Simulation summary

Crystal & Space group & Case & measured & Method & Remark & Result \\
\hline
NiPd$_3$S$_4$ & P4$_2$/m & - & - & r2SCAN & doubtful: the gap is so narrow that the bands may be inverted & direction-averaged hole mass m$_h$ (harmonic mean) 0.788 m_0 \\
Sc$_2$Br$_2$Cl & C2/m & neutral Sc$_\text{i}$, vs. pure elements, 30 atoms/cell & - & rVV10 & doubtful & E$_{form}$ 0.92 eV \\
TiMo3Ga2C2 & P3m1 & (11-20) surface, 7.6 Å film & - & r2SCAN & - & workfunction 3.86 eV \\
sodium peroxide(11$\bar{2}$0) slab & P6$_3$/mmc & t$_{film}$ = 3.7 Å & - & HSE06 & - & surface energy per unit area 0.58 J m-2 \\
clinohedrite (CaH$_2$ZnSiO$_5$) & - & neutral V$_\text{Si}$, vs. pure elements, 40 atoms/cell & - & HSE06 & - & E$_{form}$ 13.48 eV \\
Al$_3$Pt$_2$(11$\bar{2}$0) slab & P$\bar{3}$m1 & t$_{film}$ = 8.4 Å & - & PET-OMat-S (machine-learned potential) & - & surface energy per unit area 1.31 J m-2 \\
CoIrLaO$_6$ & P312 & - & - & r²SCAN+rVV10 & - & spin polarization around the Fermi energy -17.55 %; largest on-site spin moment 1.140 Bohr magnetons \\
Mo$_3$WSSe$_7$ & P3m1 & Bi$_\text{Mo}$ (site 1 of 3), 1 out of 12 & - & r²SCAN+rVV10 & doubtful: the moment doesn't fit the electron count, so bands are partly filled on this k-mesh & net spin magnetic moment per cell 1.78 Bohr magnetons; largest on-site spin moment 0.272 Bohr magnetons \\
Nb$_3$TaPb$_2$Ba$_2$O$_{12}$ & I4mm & - & - & r2SCAN & - & volume 13.6 Å3/atom \\
Al$_2$Ag$_2$S$_3$O & C2 & - & - & GW (G0W0 from r²SCAN) & - & theoretical E$_g$ 3.34 eV \\
CoZrSi(100) slab & P4/nmm & t$_{film}$ = 5.6 Å & - & HSE06 & doubtful: it includes the strain energy of another functional's geometry & surface energy per unit area 2.63 J m-2 \\
A15 niobium-germanium & Pm$\bar{3}$n & Li$_\text{Ge}$, doped with 25% lithium & - & WC & doubtful: the average over energy may be far from the value at the Fermi level itself, and can even change the other way & D(E) averaged from about 0.4 eV below to about 0.4 eV above E$_F$ 1.183 states/eV per atom \\
SnAg$_6$Sb & P4/mmm & Cd$_\text{Sn}$, 1 out of 4 & - & PBEsol & doubtful & D(E) averaged from about 0.4 eV below to about 0.4 eV above E$_F$ 0.296 states/eV per atom \\
CsAgBiCl6 & C2 & (100) surface, 10.7 Å film & - & r²SCAN+rVV10 & - & surface energy per unit area 0.17 J m-2 \\
CrTaN & P31m & - & - & SevenNet-0 (machine-learned potential) & - & softest optical mode frequency at q = 0 (negative if unstable) 85.51 cm-1 \\
iridium diphosphide & P2$_1$/c & - & - & LC-ωPBE & - & onset energy of strong light absorption (abs. coeff. 10/μm) 6.809 eV; reflectance (589 nm) 22.85 %; index of refraction at 589 nm 2.832; imaginary refractive index (589 nm) 0.000; index of refraction at 193 nm 3.701; imaginary refractive index (193 nm) 0.000 \\
zinc telluride & P6$_4$22 & Bi$_\text{Zn}$, 1 out of 12 & undoped ZnTe (F-43m): band gap 2.3 eV (bulk) & HSE06 & - & theoretical largest gap near E$_F$ 1.160 eV; theoretical energy gap between occupied and unoccupied states 0.000 eV \\
Ga$_3$CuGd(100) slab & I4mm & t$_{film}$ = 6.1 Å & - & r2SCAN & - & D(E) averaged from about 0.2 eV below to about 0.2 eV above E$_F$ 0.480 states/eV per atom; spin polarization around the Fermi energy 13.20 %; largest on-site spin moment 6.879 Bohr magnetons \\
BiSnIn(100) slab & I4mm & t$_{film}$ = 7.2 Å & - & PBEsol & doubtful & D(E) averaged from about 0.2 eV below to about 0.2 eV above E$_F$ 0.426 states/eV per atom \\
Sn$_2$Cu$_4$Be$_2$PS$_7$ & Imm2 & two dopants in close proximity & - & PET-MAD-S 1.6 (machine-learned potential) & - & binding energy E$_b$ of the defect pair (negative for attraction) 0.293 eV \\
SnGeSSe$_3$ & P3m1 & neutral S$_\text{Sn}$ (next to 3 S and 3 Se), 36-atom host supercell & - & r²SCAN+D3(BJ) & - & average outward displacement of the defect's nearest neighbors -0.071 Å; largest displacement of a host atom 0.160 Å \\
Sn$_3$Si$_3$N$_8$ & Pm & - & - & HSE06 & doubtful & direction-averaged hole mass m$_h$ (harmonic mean) 2.153 m_0 \\
Sc$_5$PS$_4$ & Immm & - & - & r2SCAN & - & D(E) averaged from about 0.4 eV below to about 0.4 eV above E$_F$ 0.475 states/eV per atom \\
PdTa & P4/nmm & Ca$_\text{Ta}$, 1 out of 16 & - & GAM & - & D(E) averaged from about 0.4 eV below to about 0.4 eV above E$_F$ 0.544 states/eV per atom \\
Ga$_5$Ni & I4/mcm & Pt$_\text{Ni}$, 1 out of 4 & - & optB88-vdW & doubtful & D(E) averaged from about 0.4 eV below to about 0.4 eV above E$_F$ 0.253 states/eV per atom \\
dizirconium carbide(11$\bar{2}$0) slab & R$\bar{3}$m & t$_{film}$ = 6.6 Å & - & HSE06 & - & D(E) averaged from about 0.2 eV below to about 0.2 eV above E$_F$ 0.623 states/eV per atom \\
V4NiGa & Cmmm & (100) surface, 3.9 Å film & - & MVS & - & workfunction 4.52 eV \\
ZrOTe & Cmc21 & - & - & r²SCAN+D3(BJ) & - & lattice constant a 3.638 Å; lattice parameter b 6.307 Å; cell length c 10.23 Å; ρ 6.644 g/cc; mean distance to the closest neighbouring atom 2.407 Å; average distance from Te to its 16 nearest neighbors 3.348 Å \\
LiK$_5$Sb$_2$(11$\bar{2}$0) slab & R$\bar{3}$m & t$_{film}$ = 11.9 Å & - & PET-OMAD-S+D3(BJ) (machine-learned potential) & - & surface energy per unit area 0.44 J m-2 \\
InBi$_2$O$_4$F(010) slab & C2/m & t$_{film}$ = 5.1 Å & - & r²SCAN+D3(BJ) & - & theoretical E$_g$ 1.50 eV \\
Zn$_4$CuSc$_5$ & P4/mmm & neutral Cu$_\text{Sc}$ (site 3 of 3), 40-atom host supercell & - & MVS & - & D(E) averaged from about 0.4 eV below to about 0.4 eV above E$_F$ 0.669 states/eV per atom \\
Al$_5$Mn$_2$Y & I4/mmm & neutral Y$_\text{Al}$ (12-fold site), 32-atom host supercell & - & r2SCAN & doubtful & net spin magnetic moment per cell 25.46 Bohr magnetons \\